Calculated properties

Sr4P2Te (Fd-3m) / r2SCAN with spin–orbit coupling / spin-orbit-induced spin splitting in the valence band: 0.00 meV / spin-splitting parameter α of the valence band: 0.00 eV Å / conduction-band spin splitting Δc: 0.00 meV / SOC-induced spin-splitting parameter α (conduction band): 0.00 eV Å